Simulation summary

Compound, Space group, Method, Average volume per atom [Å^3/atom]
tetragonal Ba1 Cu1 F1 Se1, P4/nmm, PET-MAD-S 1.6 (machine-learned potential), 20.4
tetragonal O6 Pb2 Sc1 Ta1, P4/mbm, SevenNet-0 (machine-learned potential), 13.7